First-principles data

When polar orthorhombic (Pca21) Hf0.5Zr0.5O2 with Y on 12.5% of the cation sites and Nb on 12.5% of the cation sites (stress-free, one quasi-random Hf12Zr12Y4Nb4O64 cell, single domain, axis 1 the long one and 3 along the polarization as counted from fluorite) is calculated with r2SCAN+rVV10, the clamped-ion contribution to the piezoelectric constant e33 is 0.64 C/m2, the e33^int is -2.45 C/m2 and the elastic constant C33 without internal-strain relaxation is 428 GPa.
We ran r2SCAN+rVV10 on polar orthorhombic (Pca21) ZrO2 with Mg on 3.12% of the cation sites and compensating vacancies on 1.56% of the O sites ((001) film at -1% biaxial strain, one quasi-random Zr31MgO63 cell, single domain, axis 1 the long one and 3 along the polarization as counted from fluorite) and found that its clamped-ion contribution to the piezoelectric constant e33 is 0.64 C/m2, its e33^int is -1.76 C/m2 and its elastic constant C33 without internal-strain relaxation is 426 GPa.